First-principles data

Compound, Space group, Case, Functional, Result
Ag, Fm-3m, +4.5% shear strain between [110] and [001], PBEsol, avg. NN distance rNN 2.820 angstrom; shortest Ag–neighbor distance in the first coordination shell 2.820 angstrom; longest center-to-vertex distance in the Ag coordination polyhedron 2.911 angstrom
orthorhombic VTaN2, #44, constrained to the VWN2 lattice, PBEsol, avg. NN distance rNN 2.094 angstrom; ⟨d⟩ from the Ta site to its 6 NNs 2.119 angstrom
tetragonal ordered Hf0.75Ti0.25N, #123, constrained to the Hf3ZrN4 lattice, PBEsol, avg. NN distance rNN 2.205 angstrom; ⟨d⟩ from the Ti site to its 6 NNs 2.244 angstrom
alpha-lithia, -, shear strain of +0.75% between the [001] and [110] directions, PBEsol, avg. NN distance rNN 1.977 angstrom; shortest Li–neighbor distance in the first coordination shell 1.977 angstrom; longest center-to-vertex distance in the Li coordination polyhedron 1.991 angstrom
cristobalite-type BPO4, I-4, "+1.5% biaxial strain in the (110) plane, other dimensions held", r2SCAN, avg. NN distance rNN 1.478 angstrom
tetragonal Al3PSb2, #119, shear strain of +3.38% between the [001] and [100] directions, PBEsol, avg. NN distance rNN 2.528 angstrom; shortest Sb–neighbor distance in the first coordination shell 2.620 angstrom; longest center-to-vertex distance in the Sb coordination polyhedron 2.651 angstrom
tetragonal Al3P2As, #119, constrained to the Ga3P2As lattice, PBEsol, avg. NN distance rNN 2.376 angstrom; ⟨d⟩ from the Al site to its 4 NNs 2.386 angstrom
trigonal ordered Mg0.5Zn0.5O, #156, +1.5% biaxial (0001) strain at constant perpendicular cell length, PBEsol, avg. NN distance rNN 1.992 angstrom; shortest Mg–neighbor distance in the first coordination shell 1.987 angstrom; longest center-to-vertex distance in the Mg coordination polyhedron 2.009 angstrom
cubic HfNi2Sn, #225, constrained to the TiNi2Sn lattice, PBEsol, avg. NN distance rNN 2.615 angstrom; ⟨d⟩ from the Hf site to its 8 NNs 2.615 angstrom
W3Ti2, I4/mmm, on the lattice of W3Mo2, PBEsol, avg. NN distance rNN 2.688 angstrom; ⟨d⟩ from the Ti site to its 8 NNs 2.750 angstrom
hexagonal TiZr2NbN4, #187, constrained to the HfZr2NbN4 lattice, PBEsol, avg. NN distance rNN 2.222 angstrom; ⟨d⟩ from the Ti site to its 6 NNs 2.195 angstrom
TiHfC2, I41/amd, on the lattice of TiTaC2, PBEsol, avg. NN distance rNN 2.155 angstrom; ⟨d⟩ from the Hf site to its 6 NNs 2.201 angstrom
orthorhombic HfFeSi, #62, constrained to the HfPdSi lattice, PBEsol, avg. NN distance rNN 2.491 angstrom; ⟨d⟩ from the Fe site to its 12 NNs 2.786 angstrom
hcp zinc, #194, +4.5% biaxial (11-20) strain at constant perpendicular cell length, PBEsol, avg. NN distance rNN 2.592 angstrom; shortest Zn–neighbor distance in the first coordination shell 2.592 angstrom
InScN2, R3m, on the lattice of InAlN2, PBEsol, avg. NN distance rNN 2.011 angstrom; ⟨d⟩ from the Sc site to its 4 NNs 2.001 angstrom
tetragonal HfSiC2, #115, "under uniaxial strain of -3% in the [100] direction, other dimensions fixed", PBEsol, avg. NN distance rNN 1.963 angstrom; shortest C–neighbor distance in the first coordination shell 1.902 angstrom; longest center-to-vertex distance in the C coordination polyhedron 2.123 angstrom
YB2, P6/mmm, on the lattice of ScB2, PBEsol, avg. NN distance rNN 2.040 angstrom; ⟨d⟩ from the Y site to its 12 NNs 2.508 angstrom
K2CuBr4, P4/mmm, on the lattice of K2PdBr4, PBEsol, avg. NN distance rNN 2.685 angstrom; ⟨d⟩ from the Cu site to its 4 NNs 2.409 angstrom
ScBi, Fm-3m, on the lattice of ScSb, PBEsol, avg. NN distance rNN 2.904 angstrom; ⟨d⟩ from the Bi site to its 6 NNs 2.904 angstrom
antifluorite Na2Se, Fm-3m, "+3% biaxial strain in the (001) plane, other dimensions held", PBEsol, avg. NN distance rNN 2.995 angstrom; shortest Na–neighbor distance in the first coordination shell 2.995 angstrom; longest center-to-vertex distance in the Na coordination polyhedron 2.995 angstrom
tetragonal NaGaTe2, #122, constrained to the CuGaTe2 lattice, PBEsol, avg. NN distance rNN 2.546 angstrom; ⟨d⟩ from the Na site to its 4 NNs 2.695 angstrom
trigonal Al3P2Sb, #156, constrained to the Al3P2As lattice, PBEsol, avg. NN distance rNN 2.350 angstrom; ⟨d⟩ from the Sb site to its 4 NNs 2.528 angstrom
tetragonal boron arsenate (BAsO4), #82, constrained to the BPO4 lattice, PBEsol, avg. NN distance rNN 1.507 angstrom; ⟨d⟩ from the As site to its 4 NNs 1.715 angstrom
tetragonal magnesium hydride, -, shear strain of +2.25% between the [001] and [100] directions, PBEsol, avg. NN distance rNN 1.925 angstrom; shortest Mg–neighbor distance in the first coordination shell 1.925 angstrom; longest center-to-vertex distance in the Mg coordination polyhedron 1.955 angstrom